| formula | system | method | remark | E_seg vs. substitutional solute in bulk Ru (E_seg < 0: segregation favored) [eV] |
|---|---|---|---|---|
| molybdenum impurity at the (11-24)[1-100] symmetric tilt boundary in hexagonal close-packed ruthenium | substituting on the most open Ru site, one solute atom per 0.65 nm² | r²SCAN | this method missed its lab check | -0.10 |